According to r2SCAN, Ti4N3 [I4/mmm] has a density of 5.152 g cm⁻³, a mean nearest-neighbour (NN) spacing of 2.060 Å, an a-axis lattice constant of 4.208 Å, a c-axis lattice parameter of 8.498 Å and an average distance from the Ti site to its first coordination shell of 2.099 Å. At the r2SCAN level, HfCu3S4 [P-43m] shows a density of 4.874 g cm⁻³, a mean nearest-neighbour (NN) spacing of 2.381 Å, an a-axis lattice constant of 5.534 Å and a mean Cu-site bond distance (CN = 4) of 2.389 Å. At the r2SCAN level, Nb6SbAl [Pm-3] shows a density of 8.165 g cm⁻³, a mean nearest-neighbour (NN) spacing of 2.638 Å, an a-axis lattice constant of 5.237 Å and a mean Sb-site bond distance (CN = 12) of 2.945 Å. At the r2SCAN level, scandium aluminum boride (ScAlB4) [P6/mmm, #191] (superlattice with 2/2 periodicity) shows a density of 3.471 g cm⁻³, a mean nearest-neighbour (NN) spacing of 1.985 Å, an a-axis lattice constant of 3.061 Å, a c-axis lattice parameter of 13.59 Å, a mean interatomic distance between scandium and its 12 nearest neighbouring atoms of 2.513 Å and a mean interatomic distance between aluminum and its 12 nearest neighbouring atoms of 2.391 Å. According to PBEsol, tungsten ruthenium nitride (WRu3N4) [P3m1, #156] has a density of 10.38 g cm⁻³, a mean nearest-neighbour (NN) spacing of 1.996 Å, an a-axis lattice constant of 2.798 Å, a c-axis lattice parameter of 12.82 Å and a mean Ru-site bond distance (CN = 4) of 1.996 Å. At the PBEsol level, ordered Pb2CdSe0.5Te2.5 [P3m1, #156] shows a density of 8.090 g cm⁻³, a mean nearest-neighbour (NN) spacing of 3.079 Å, an a-axis lattice constant of 4.414 Å, a c-axis lattice parameter of 21.54 Å and a mean Cd-site bond distance (CN = 6) of 2.994 Å. At the r2SCAN level, the Ni-Cu-Pt compound NiCu2Pt [P4/mmm, #123] shows a density of 12.92 g cm⁻³, a mean nearest-neighbour (NN) spacing of 2.574 Å, an a-axis lattice constant of 3.640 Å, a c-axis lattice parameter of 3.693 Å and a mean Pt-site bond distance (CN = 12) of 2.587 Å. According to r2SCAN, TlCuAgInCl6 [R3] has a density of 4.134 g cm⁻³, a mean nearest-neighbour (NN) spacing of 2.469 Å, an a-axis lattice constant of 6.719 Å, a mean interatomic distance between copper and its 3 nearest neighbouring atoms of 2.242 Å and a mean interatomic distance between silver and its 3 nearest neighbouring atoms of 2.697 Å.